Computed values

monoclinic As₃Sb (No. 6), at 2 gigapascals / r²SCAN / volume: 23.7 Å3/atom
orthorhombic MoW₂O₉ (No. 65), +3% [001] uniaxial strain / GGA-PBEsol / E(ε) − E(0): 21.59 meV atom⁻¹ / uniaxial stress σ (positive in tension): 14.69 GPa